crystal	symmetry	case	experiment	functional	remark	result
Ti3SiCN	P-3m1	O substituting for C, 1 in 8	-	PBEsol	doubtful	ΔE$_{sub}$ -3.58 eV
GaAl$_{3}$Ni$_{2}$Co$_{2}$Ir$_{4}$Hf$_{4}$	Fmm2, No. 42	-	-	MACE-MPA-0 (machine-learned potential)	-	volume 15.0 Å³/atom
Cu$_{6}$Pt$_{5}$Pd$_{2}$NiCo$_{2}$	P1, No. 1	-	-	EAM (force field)	-	Voigt–Reuss–Hill shear modulus 51.77 GPa; aggregate Young's modulus Y (VRH) 140.0 GPa; highest Gamma-point phonon wavenumber of the calculated cell 255.2 cm^-1; E$_{mix}$ (ref. Co$_{2}$Ni$_{3}$Pt$_{5}$Cu$_{6}$ and Co$_{2}$Pd$_{3}$Pt$_{5}$Cu$_{6}$, both P1) 11.09 meV/atom; Poisson's ratio from the Hill-averaged bulk and shear moduli 0.352; longitudinal wave velocity of the polycrystalline aggregate 4.034 km s⁻¹
TaLi$_{2}$O$_{3}$	C2/m, No. 12	-	-	PBEsol	without LO-TO splitting	top zone-centre optical mode 681 cm^-1
Ru$_{2}$Y$_{3}$Ge$_{4}$	C2/m, No. 12	-	-	PET-MAD-S 1.6 (machine-learned potential)	-	volume 19.8 Å³/atom
D019 PtCo$_{3}$	-	(0001) surface, 4.1 Å film	-	PBEsol+DMFT	-	calculated energy band gap 0.00 eV
defect chalcopyrite HgGa2S4	I-4	neutral S interstitial, 35-atom cell	undoped HgGa2S4 (I-4): band gap = 2.84 eV (single crystal, photoelectric measurements)	PBEsol	-	calculated largest E$_{g}$ near the Fermi energy 1.012 eV; calculated energy separation between the highest filled and lowest empty states 1.012 eV
SrHN	I4mm, No. 107	(100) surface, 9.4 Å film	-	HSE12	-	calculated energy band gap 1.40 eV
IrMnTaTi	F$\bar{4}$3m, No. 216	-	-	SevenNet-l3i5 (machine-learned potential)	-	longitudinal wave velocity of the polycrystalline aggregate 4.485 km s⁻¹; speed of sound (shear waves, polycrystal) 1.324 km s⁻¹; Debye temperature from elastic wave velocities 182.4 K
Ag$_{4}$Au$_{5}$	I4/mmm, No. 139	-	-	TM	-	average DOS within approximately ±0.4 eV of the Fermi level 0.282 states/eV per atom
AlZn$_{5}$Ag$_{2}$	I4/mmm, No. 139	point defect $\mathrm{Li_{Zn}}$ (next to 4 Ag, 2 Al and 6 Zn), 1 in 20	-	PET-MAD-S 1.6 (machine-learned potential)	-	ΔE$_{sub}$ -0.62 eV
In$_{4}$AgMg$_{5}$	P4/mmm, No. 123	point defect $\mathrm{V_{In}}^{0}$ (site 2 of 2), 40-atom cell	-	r2SCAN	-	average DOS within approximately ±0.4 eV of the Fermi level 0.339 states/eV per atom
HfNi2Si3	C2/m	neutral Hf interstitial, 48-atom cell	-	HSE06	-	average DOS within approximately ±0.4 eV of the Fermi level 0.300 states/eV per atom
chalcopyrite cadmium germanium phosphide	-	point defect $\mathrm{Pb_{Ge}}$, 1 in 8	-	r2SCAN	-	unit-cell parameter a 5.794 angstrom; c-axis length 10.97 angstrom; doped-site bond distance d$_{avg}$, averaged over the 4 nearest neighbours 2.580 angstrom; relative variation of the volume per atom 2.386 %
Cd$_{3}$Mg$_{2}$SSe$_{4}$	R3m, No. 160	(11$\bar{2}$0) surface, 4.2 Å film	-	r2SCAN	-	E$_{vac}$ − E$_{CBM}$ 3.47 eV
Mg5In2Ga	I4/mmm	-	-	PET-OMAD-S (machine-learned potential)	-	Voigt–Reuss–Hill shear modulus 18.11 GPa; aggregate Young's modulus Y (VRH) 47.46 GPa; elastic constant C$_{11}$ 62.52 GPa; elastic constant C$_{12}$ 28.49 GPa; elastic constant C$_{13}$ 33.49 GPa; elastic constant C$_{33}$ 58.82 GPa
Al$_{2}$Ag$_{2}$Sr	I4/mmm, No. 139	(100) surface, 6.5 Å film	-	r2SCAN+SOC	-	work function Φ 3.38 eV
ScYCSe	P6$_{3}$mc, No. 186	(11$\bar{2}$0) surface, 5.4 Å film	-	PET-OMat-S (machine-learned potential)	-	surface energy γ 1.33 J m⁻²
CuAuPt$_{4}$	P4/mmm, No. 123	(110) surface, 3.9 Å film	-	r2SCAN+SOC	-	work function Φ 5.55 eV
tetradymite-type Bi2Te2Se	-	Ir substituting for Bi, 1 in 14	undoped Bi2Te2Se (R-3m): band gap = 0.29 eV (maximum of Bi2Te3-Bi2Se3 solid solutions, near this composition)	DD-RSH-CAM	-	calculated largest E$_{g}$ near the Fermi energy 0.579 eV; calculated energy separation between the highest filled and lowest empty states 0.579 eV
In$_{4}$Sc$_{2}$Te$_{3}$S$_{5}$	Pm, No. 6	-	-	r2SCAN+D3(BJ)	-	average DOS within approximately ±0.4 eV of the Fermi level 0.311 states/eV per atom; E$_{mix}$ (ref. ScIn$_{2}$Te$_{4}$ and ScIn$_{2}$S$_{4}$, both R$\bar{3}$m) -1.467 meV/atom
Ga$_{4}$NiCo$_{3}$Ir$_{4}$Fe$_{2}$Hf$_{2}$	Fmm2, No. 42	-	-	MACE-MPA-0 (machine-learned potential)	-	bulk modulus 204 GPa
U$_{2}$SO$_{3}$Cl$_{4}$	R3m, No. 160	-	-	rVV10	doubtful: the cell and its end members may not have kept one structure	E$_{mix}$ (ref. UO$_{2}$Cl$_{2}$ and US$_{2}$Cl$_{2}$, both R$\bar{3}$m) 8.678 meV/atom
Al$_{3}$Cu$_{2}$Pt$_{3}$	P4mm, No. 99	point defect $\mathrm{Pt_{Al}}^{0}$ (next to 6 Al, 4 Cu and 2 Pt), 32-atom cell, from the pure elements	-	HSE06	doubtful: it includes the strain energy of another functional's geometry	defect formation enthalpy ΔH$_{f}$ -1.26 eV
Mn$_{6}$GeSi	P4/mmm, No. 123	point defect $\mathrm{Si_{Mn}}^{0}$ (next to 8 Mn and 4 Si), 32-atom cell, from the pure elements	-	r2SCAN	doubtful: the cells may be in different spin or electronic states, so their differences needn't come from the stated change	defect formation enthalpy ΔH$_{f}$ -1.16 eV
AgLi$_{2}$NaI$_{4}$	Aem2, No. 39	-	-	HISS	-	volume 36.1 Å³/atom
Fe2Pt2Ni5	C2/m	(001) surface, 12.5 Å film	-	r2SCAN+rVV10	-	net magnetization 1.19 μB/atom
InGaP2	P-4m2	Si substituting for P (next to 4 In), 1 in 12	-	WC	doubtful: it includes the strain energy of another functional's geometry	ΔE$_{sub}$ 1.50 eV
Bi$_{2}$FeO$_{6}$	P4$_{2}$/mnm, No. 136	-	-	MVS	-	average DOS within approximately ±0.4 eV of the Fermi level 0.317 states/eV per atom; degree of spin polarisation around E$_{F}$ 5.45 %; max. atomic spin moment m$_{s}$ 3.472 μ_B
Nb5Te4	I4/m	V substituting for Nb (7-fold site), 1 in 15	-	PBEsol	-	average DOS within approximately ±0.4 eV of the Fermi level 0.657 states/eV per atom
Co$_{7}$Hf$_{4}$Ge$_{6}$	Im$\bar{3}$m, No. 229	point defect $\mathrm{Ni_{Co}}$ (6-fold site), 1 in 14	-	LDA	doubtful: it includes the strain energy of another functional's geometry	ΔE$_{sub}$ 0.33 eV
Zn$_{6}$Cd$_{2}$S$_{5}$Te$_{3}$	P3m1, No. 156	-	-	r2SCAN	-	unit-cell parameter a 4.075 angstrom; c-axis length 26.98 angstrom